Simulation summary

GaAlAsSb in Pmm2, orthorhombic, under biaxial strain of -1.5% in the (001) plane, other dimensions fixed; HSE06; calculated smallest direct gap: 1.079 eV
Ga3AlN4 in I-42m, +2.4% biaxial strain in the (001) plane; r2SCAN (remark: without LO-TO splitting); highest zone-center phonon: 693 cm⁻¹
Mg2Sn4S5Se in Pmm2; PBEsol; formation energy: -0.74 eV per atom
Ba₂TlInBr₅Cl in P1, triclinic; GW (G0W0 from PBEsol); calculated band gap: 5.24 eV
SrMo₂SiGeC in P4mm, tetragonal; BEEF-vdW; volume: 17.1 Å³ per atom
ZrSi₂ in Cmcm, orthorhombic, at 9 GPa; PET-OMat-S (machine-learned potential); lowest optical phonon at the zone centre (negative if imaginary): 167.8 cm⁻¹
Y₂Ir₂Cu in Immm, orthorhombic, ε_[010] = -4.5%, uniaxial; WC; density of states within about 0.2 eV of the Fermi level: 0.698 states/eV per atom
TiAuAg₂ in I4/mmm, tetragonal; rSCAN (remark: doubtful: it relaxed to a cell whose proportions differ from the given one's by over 8%); formation energy: -0.06 eV per atom
MgCdSSe in P4/mmm, tetragonal; PET-MAD-S 1.6 (machine-learned potential); formation energy: -1.10 eV per atom
ZrTiPd in Cmcm, orthorhombic; LAK (remark: doubtful: it includes the strain energy of another functional's geometry); energy of mixing from Zr2Pd and Ti2Pd in the I4/mmm structure: 40.62 meV/atom
Mg3ZnS4 in P-43m; PBEsol; calculated smallest direct gap: 2.858 eV
WAlS3O in P-1; r2SCAN; formation energy: -1.00 eV per atom
Pb₄ZnS₂Te₃ in R3m, rhombohedral; LDA; electron effective mass: 0.56 electron masses
CdIn2GeSbAs3 in Cm, +0.75% uniaxial strain along [010]; r2SCAN (remark: doubtful: differences from other cells or methods may come from unequal k-meshes, smearings or other settings); lowest optical phonon at the zone centre (negative if imaginary): 45.45 cm⁻¹
NbTiGeSi3 in C2; PBEsol; longitudinal speed of sound in a polycrystal: 7.613 km/s; transverse speed of sound in a polycrystal: 4.692 km/s; elastic Debye temperature: 632.3 K
InGa3AlAs2Sb3 in Cm; PBEsol; formation energy: -0.16 eV per atom
MgCd₇SSe₇ in P3m1, trigonal; M05-2X; calculated smallest direct gap: 4.027 eV
ordered Mg₀.₇₅Hg₀.₂₅S in P4̄3m, cubic; vdW-DF-cx (remark: without LO-TO splitting); highest zone-center phonon: 353 cm⁻¹
L10 NiFe, ε_[100] = +3%, uniaxial; optPBE-vdW (remark: doubtful); energy relative to the unstrained cell: 8.312 meV/atom
Li5AgCu4 in Cmmm, -2.25% uniaxial strain along [100], other dimensions held; PBEsol; density of states within about 0.2 eV of the Fermi level: 0.311 states/eV per atom
hcp Ag in P63/mmc, +1% biaxial strain in the (11-20) plane; EAM (force field) (remark: without LO-TO splitting); highest zone-center phonon: 163 cm⁻¹
Al₄NPAs₂ in Pm, monoclinic; MACE-MPA-0 (machine-learned potential); volume: 18.9 Å³ per atom
Cd₅In₂S₈ in I4̄m2, tetragonal; r²SCAN+D3(BJ)-ATM; hole mass (harmonic mean over directions): 0.537 m_e
CaCo₂Ge₂ in I4/mmm, tetragonal, in the BaCo₂Ge₂ lattice; PBEsol+SOC; density of states within about 0.2 eV of the Fermi level: 0.418 states/eV per atom
MgHgTeSe in Cm, monoclinic; PBEsol; formation energy: -0.60 eV per atom
Mg₂YCu₂ in I4/mmm, tetragonal; SevenNet-0 (machine-learned potential) (remark: without LO-TO splitting); highest zone-center phonon: 279 cm⁻¹
ordered Rb₂S₀.₅Se₀.₅ in P4/mmm, tetragonal; MS2; volume: 41.2 Å³ per atom
ordered Zr₀.₅Ti₀.₅Te₂ in C2/m, monoclinic; r²SCAN+D3(BJ) (remark: without LO-TO splitting); highest zone-center phonon: 247 cm⁻¹
Lu3HfPd4 in Cm, +1.6% uniaxial strain along [001], other dimensions held; MGGAC; density of states within about 0.2 eV of the Fermi level: 0.567 states/eV per atom
BaPt2Zn2 in I4/mmm, at 3 GPa; HISS; calculated band gap: 0.00 eV
Sn₂GePb₅ in Pm, monoclinic, (001) biaxial strain, ε = +3%; HSE03 (remark: doubtful); energy relative to the unstrained cell: 14.14 meV/atom
NaHgBiF₆ in P3, trigonal; AM05 (remark: doubtful: it includes the strain energy of another functional's geometry); formation energy: -2.10 eV per atom